According to BEEF-vdW on rescaled rev-vdW-DF2 geometries, a single Zn-for-Ti substitution 0.4 Å under the mixed Si–Ti termination of TiSi(210) (axes b < c < a) (remark: the same calculation in rev-vdW-DF2 missed its lab check on pure metals) has a formation energy of substitutional Zn on the Ti site (referenced to the elemental solids) of 1.38 eV and an energy of segregation from the corresponding site 5.1 Å deep to this site (negative if favorable) of -1.78 eV.